Computed values

Within hybrid DFT (HSE06), Al-site In (InAl) in hexagonal AuAl in P-6m2 (8.33% In doping) is found to have a density of states within about 0.4 eV of the Fermi level of 0.225 states/eV per atom.

Within MACE-MPA-0 (machine-learned potential), Ni-site Ru (RuNi) in L12 Ni3Si (on 1 of 24 sublattice sites) is found to have a substitution energy of 0.8 eV.

Within hybrid DFT (HSE06), orthorhombic ordered BaSe0.25Te0.75 in Cmmm (remark: doubtful) is found to have a mean electron effective mass of 0.38 m_e.

Pd-site Zn (ZnPd) (11-fold site) in trigonal Pd2P in P31m (on 1 of 18 sublattice sites) was studied in DFT (PBEsol), where its lattice constant a equals 6.415 Å, its lattice constant c equals 3.568 Å, its mean distance from the doped site to its 11 nearest neighbours equals 2.727 Å and its change in volume per atom equals 0.735 %.

Within r²SCAN+D3(BJ), Se-site Cl (ClSe) in monoclinic GeSe2 in C2/m (on 1 of 24 sublattice sites) is found to have a computed widest gap near the Fermi level of 1.064 eV and a computed gap between filled and empty levels of 0.000 eV. In experiments on undoped GeSe2 (amorphous), the optical gap is 2.24 eV (298 K, approximate).

VZnCd2Ga3 in C2/m was studied in DFT (r2SCAN), where its bulk modulus equals 91 GPa.

Within DFT (LDA), the (110) surface of Y4ScCu5 in P4/mmm (9.6 Å film) is found to have a work function of 3.5 eV.

Within DFT (PBEsol), triclinic Ir4P5N3 in P1 is found to have a volume of 13 Å³/atom.

Si-site Bi (BiSi) in HP3-SiS2 (on 1 of 16 sublattice sites) was studied in WC, where its net spin moment of the cell equals 1 μB and its largest spin moment on one atom equals 0.109 μB.

Within DFT (r2SCAN), the cubic Fe (001) surface in Fm-3m (3.4 Å thick film) (remark: doubtful) is found to have a net magnetic moment of 2.9 μB/atom.

Mn substituting for Nb in LiNbO2 in P63/mmc (1 in 8) was studied in hybrid DFT (HSE06) (remark: doubtful), where its computed widest gap near the Fermi level equals 0.588 eV.

In-site Ga (GaIn) in rhombohedral Ag5In in R32 (on 1 of 4 sublattice sites) was studied in hybrid DFT (HSE06), where its density of states within about 0.4 eV of the Fermi level equals 0.227 states/eV per atom.

Ni9PbGe2 in P-3m1 was studied in DFT (r2SCAN), where its density equals 10.32 g/cm³, its mean distance to the nearest neighbour equals 2.492 Å, its lattice constant a equals 5.127 Å, its lattice constant c equals 6.226 Å, its mean distance from Ge to its 12 nearest neighbours equals 2.537 Å and its mean distance from Pb to its 12 nearest neighbours equals 2.597 Å.

Within DFT (r2SCAN), a neutral Sc vacancy in MgYSc2Cu4 in R-3m (32-atom cell, from the pure elements) is found to have a formation energy of 2.2 eV.

Within DFT (r2SCAN), K2LiGaP2 in Ibam is found to have a formation energy of -0.7 eV/atom.

monoclinic Fe3Co2Ni5 in P2/m was studied in MACE-MPA-0 (machine-learned potential), where its formation energy equals 0.0 eV/atom.